When Y2GaAlC (P4/mmm, no. 123) is calculated with hybrid DFT (HSE06), the bulk modulus K is 98 GPa.
When In3GaS4Te2 (Cm) is calculated with DFT (PBEsol), the calculated energy gap is 1.56 eV.
When Y3Ru2Cu (P4/mmm, no. 123) is calculated with hybrid DFT (HSE06), the calculated energy gap is 0.00 eV.
When RbSnSb (P3m1, no. 156) is calculated with DFT (PBEsol), the calculated energy gap is 0.23 eV.
When SeOF2 (P1, no. 1) is calculated with MACE-MPA-0+D3(BJ) (machine-learned potential) (remark: without LO-TO splitting), the highest optical phonon frequency at Γ is 933 cm⁻¹.
We ran TM on TiRu7 (Fmm2, no. 42) and found that its average DOS within approximately ±0.2 eV of the Fermi level is 0.924 states/eV per atom.
When Hf2PtS6 (P-3m1, no. 164) is calculated with HSE06+D3, the calculated lowest direct bandgap is 2.244 eV.
When B5Bi2As2Sb (R3m) (+2% biaxial strain in the (0001) plane, other dimensions held) is calculated with DFT (r2SCAN), the ΔE vs. the undeformed cell is 11.04 meV per atom and the mean in-plane stress σ_∥ (positive = tensile) is 4.878 GPa.
When ordered CsRbAuAs0.5P0.5 (Pm, no. 6) is calculated with DFT (r2SCAN), the calculated energy gap is 1.26 eV.
We ran AM05 on Mn2C (Pnnm, no. 58) and found that its calculated energy gap is 0.00 eV.
We ran r2SCAN+rVV10 on IrPdZnGa (F-43m, no. 216) and found that its V/N is 13.7 Å³ per atom.
When TaVIr2O8 (Immm, no. 71) (biaxially strained by +1% in the (001) plane) is calculated with N12, the magnetization M is 0.00 μB per atom.
We ran DFT (PBEsol) on BaMgAsCl (P4/nmm, no. 129) and found that its ΔH_f is -1.53 eV per atom.
We ran r2SCAN+D3(BJ) on cubic SrCl2 (ε_[110] = -1.6%, uniaxial) (remark: without LO-TO splitting) and found that its highest optical phonon frequency at Γ is 192 cm⁻¹.
When hexagonal HfB2 is calculated with DFT (PBEsol), the c-axis resistivity scaling figure of merit (ρ_0λ) is 23.12 10⁻¹⁶ Ω m².
When Ti3NiRh2 (P4/mmm, no. 123) is calculated with DFT (r2SCAN), the ΔH_f is -0.65 eV per atom.